DFT results

Formula, Space group, Case, Method, Remark, Result
wurtzite ZnO, P63mc, "Na on Zn's site next to interstitial H, charge 0, atom: Na with 4 O at 2.18 to 2.27 Å, part of the defect", r²SCAN ΔSCF, "such values missed their lab check, which had only other elements", core-level Na 1s binding-energy shift (relative to Na on Zn's site at charge -1) 1.14 eV; initial-state part of the Na 1s shift (relative to Na on Zn's site at charge -1) 1.03 eV; final-state (screening) part of the Na 1s shift (relative to Na on Zn's site at charge -1) 0.11 eV
α-quartz SiO₂, P3₂21, "C_Si–Naᵢ, charge +1, atom: Na with 6 O at 2.18 to 2.49 Å and 1 C at 2.72 Å, part of the defect", HSE06 ΔSCF on r²SCAN geometries, "such values missed their lab check, which had only other elements", core-level Na 1s binding-energy shift (relative to interstitial Na at charge +1) -0.16 eV
Si, -, "In_Si–Naᵢ, charge 0, atom: Na with 9 Si at 2.54 to 2.81 Å and 1 In at 2.59 Å, part of the defect", PBEsol ΔSCF on r²SCAN geometries, "such values missed their lab check, which had only other elements; one k-point can split like atoms by about 0.3 eV", core-level Na 1s binding-energy shift (relative to interstitial Na at charge +1) -0.44 eV
bixbyite In₂O₃, Ia-3, "point defect Na_In, charge 0, on the In site with 6 O at 2.13 to 2.23 Å, atom: Na with 6 O at 2.22 to 2.31 Å, part of the defect", HSE06 ΔSCF on r²SCAN geometries, "such values missed their lab check, which had only other elements", core-level Na 1s binding-energy shift (relative to Na on In's site at charge -2) 0.67 eV